1. zinc-blende AlAs (F4̄3m), B hopping between interstitial positions, path: the lowest for long-range travel, charge -1: DFT-PBEsol (remark: not checked against measurements) migration barrier 0.23 eV
2. amorphous oxide with a metal composition of In:Ga:Zn = 3:1:1, In atom (bonded to 4 O at 2.06 to 2.11 Å), pristine, quenched model 8: DFT-r2SCAN (remark: such values missed their lab check, which had only other elements; a learned potential made the glass) ¹¹⁵In quadrupolar coupling constant C_Q -109 MHz, EFG asymmetry parameter η 0.75
3. Mn-for-Ti substitution at the (113) twin boundary of C54-TiSi₂, 1.4 at./nm² of solute, a < b < c: DFT (LDA) (remark: the functionals differ on the solute's moment) magnetic moment of the Mn solute 0.00 μ_B
4. Ta₂AlC (P6₃/mmc), Ni diffusion by exchange with a vacancy, Al-site substitutional–vacancy pair, vacancy also on the Al site: HSE06 on r2SCAN geometries (remark: not checked against measurements; a lower path may be missing; a hybrid on so coarse a k-mesh is unreliable in a metal; activation energies built on it missed their lab check) migration barrier within the (001) plane 0.67 eV
5. Ni adatom on Re(0001): transition-state theory on r2SCAN+rVV10 (remark: this method missed its lab check on barriers) per-path rate constant for hopping in the lowest-barrier direction at 25 °C 9.9e+06 s⁻¹, per-path rate constant for hopping in the lowest-barrier direction at 100 °C 1.3e+08 s⁻¹, per-path rate constant for hopping in the lowest-barrier direction at 250 °C 2.6e+09 s⁻¹, per-path rate constant for hopping in the lowest-barrier direction at 400 °C 1.4e+10 s⁻¹
6. third intermediate in the aqueous cleavage of the Si-O bond of SiF3-OSi(OH)3 (a cluster model of SiO2) by acid hydrolysis with H3O⁺, 4 further explicit waters, etchant at 1 mol/L, associative path; at this point: adduct: B3LYP-D4/C-PCM r(Si–O_leaving) 2.053 Å
7. hydroxylated α-cristobalite SiO₂(101) (single silanols, 4.9 OH/nm²), band of the symmetric Si-C stretch of CH3 bonded to Si (mixed with the symmetric Si-O stretch of O bonded to two Si; one mode per cell) at the reacting site before the step O-SiMe3* + BCl3 → O-BCl2* + SiMe3Cl (earlier: SiMe3(NMe2) binds at O-H and loses NMe2 as HNMe2), computational cell 1.6 nm² in area: DFT-PBEsol (remark: not checked against measurements; less sure, as it couples to atoms that were held) IR intensity per cell from the dynamic dipole normal to the surface 2.7 km/mol
8. alpha-Si₃N₄, O(N) defect, at the 6c position, 3 × Si at ⟨d⟩ = 1.73 Å: DFT-r2SCAN (remark: this charge state isn't settled) Bader charge of the O atom in charge state -3 -1.73 e